DFT results

Calculations on the addition MoOCl₃(g) + HCl(g) → Mo(OH)Cl₄(g) with transition-state theory with Eckart tunneling on ωB97M-V//ωB97X-D3(BJ) (remark: not checked against measurements; may be far slower at low pressure) yield a base-10 logarithm of the high-pressure-limit probability of reaction per collision at 100 °C of -12.4, a base-10 logarithm of the high-pressure-limit probability of reaction per collision at 200 °C of -10.8, a base-10 logarithm of the high-pressure-limit probability of reaction per collision at 300 °C of -9.7 and a base-10 logarithm of the high-pressure-limit probability of reaction per collision at 400 °C of -9.0.
Calculations on the reaction Si-C + H2 → Si-H + H-C of one molecule with one Si-C bond in hydrogenated amorphous silicon carbonitride (a-SiCN:H, 39 at.% H, Si₃₆N₂₂C₂₈H₅₄ cell) (one representative site: d(Si–C) = 1.89 Å, attacked Si neighbors 1 N + 3 C, leaving C neighbors 4 Si, ∠Si–C–Si = 89°, 104°, 132° from this bond) with transition-state theory on r2SCAN+rVV10 (remark: not checked against measurements; the glass is a bond-switching model; may be several orders of magnitude too high; no tunnelling or back reaction) yield a base-10 logarithm of the unimolecular rate constant in s⁻¹ for reaction of the pre-reactive complex at 25 °C of -40.4 and a log10(r/s⁻¹) for the per-bond rate r at 25 °C and an equilibrium gas pressure of 1 bar of -48.6.
Calculations on the reaction C2H2* → CHC* + H* on Pt(111) with harmonic transition-state theory on rev-vdW-DF2 (remark: this method missed its lab check on barriers) yield a log10(k_1/s⁻¹), forward step, T = 200 °C of 0.9, a log10(k_1/s⁻¹), forward step, T = 300 °C of 3.1, a log10(k_1/s⁻¹), forward step, T = 400 °C of 4.7, a log10 of the reverse rate constant in s⁻¹ at 300 °C, per site at unit coverages of 6.9 and a reactive sticking coefficient at 300 °C (log10) of 0.0.
Calculations on the P21/c monoclinic phase of ZrO₂ with Sc dopants at 6.25% of cation sites and charge-neutralizing O vacancies at 1.56% of sites (ε_xx = ε_yy = -1% referred to the polar phase's (111) plane, this phase's own lowest-energy orientation, one SQS realization, Zr₃₀Sc₂O₆₃) with r2SCAN+rVV10 (remark: not checked against measurements; the monoclinic phase is strongly distorted) yield a calculated band gap E_g (counting any defect levels) of 4.06 eV.
Calculations on an O atom (neighbours Zn at 1.92 Å (which has 5 O), In at 2.01 Å (4 O), In at 2.02 Å (5 O); 3.02 Å from the defect) at an O vacancy (charge +1; the missing O was bonded to 2 In and 1 Zn; nearest metals In at 2.0 Å, In at 2.1 Å, Zn at 2.3 Å, Zn at 2.9 Å and Ga at 3.6 Å) in a-In–Ga–Zn–O with cation ratio In:Ga:Zn = 2:1:2 with HSE06 on r2SCAN geometries (remark: not checked against measurements; a learned potential made the glass; it may ionize in a larger cell; this form is never the stable one in HSE06) yield an A_iso(¹⁷O) of -40.9 MHz, a smallest-magnitude ¹⁷O A-tensor principal component of -33.9 MHz, a ¹⁷O hyperfine tensor eigenvalue of second-largest magnitude of -34.0 MHz and a principal ¹⁷O hyperfine coupling constant of largest magnitude of -54.7 MHz.
With optB88-vdW//rev-vdW-DF2, we obtain for the reaction Ti(C2H5)F3* → Ti(C2H4)F3* + H* on Al-terminated Al3Ti(110) (remark: the same calculation in rev-vdW-DF2 missed its lab check; the barrier may be too low, as DFT didn't follow the whole path) a barrier height from the adsorbed reactant to the transition state of 0.76 eV.
Calculations on Si₃N₄/Si(001) interface with a nearby nitrogen vacancy (0.1 Å into the Si from interface 1, total charge +2, reaction: H in the N vacancy → the vacancy + H on a nearby anion) with r2SCAN (remark: one path at one site in one model; the products have a lower arrangement; not checked against measurements) yield a reverse barrier of 1.20 eV.
Calculations on an isolated neutral F–Lu atom pair (lowest electronic state found, head-on collision, vs. center-of-mass energy) with scalar-relativistic PBE0 (remark: not checked against measurements) yield a r_min(E = 1 eV) of 1.397 Å, a r_min(E = 3 eV) of 1.359 Å, a r_min(E = 10 eV) of 1.262 Å, a r_min(E = 30 eV) of 1.104 Å, a r_min(E = 100 eV) of 0.883 Å and a r_min(E = 300 eV) of 0.687 Å.
With r2SCAN+rVV10, we obtain for Si-substituted Pbca HfO₂ (antipolar orthorhombic), Si/(all cations) = 18.8% (cell and ions relaxed to zero stress, single Hf₂₆Si₆O₆₄ SQS cell) (remark: not checked against measurements; the monoclinic phase is strongly distorted) an energy referenced to the monoclinic P2_1/c phase of 89.0 meV per formula unit.
With rev-vdW-DF2, we obtain for the reaction C₂H₅* + O* → C₂H₄* + OH* on the Mo(110) surface (remark: not checked against measurements) a reaction energy E_rxn, non-interacting separate adsorbates of 0.57 eV.
With LDA, we obtain for wurtzite GaN with Lu on 16.7% of the cation sites ((0001) film at 0% biaxial strain, one quasi-random Ga40Lu8N48 cell, single domain) (remark: not checked against measurements) an elastic constant C11 of 305 GPa, an elastic constant C12 of 139 GPa, an elastic constant C13 of 119 GPa, an elastic constant C33 of 298 GPa and an elastic constant C44 of 80 GPa.
Calculations on Se vacancy (V_Se) in an unsupported InSe monolayer with HSE06 (remark: such values missed their lab check) yield a (+/0) level relative to the valence band maximum of 0.36 eV, a (+/0) level's depth below the conduction band minimum of 1.90 eV and a (+1/0) charge transition level relative to the vacuum level of -6.07 eV.